First-principles data

## ordered K0.5Na0.5BaF3 in Fm-3m, cubic
DFT-r2SCAN results
magnetic moment per atom: 0.00 μB per atom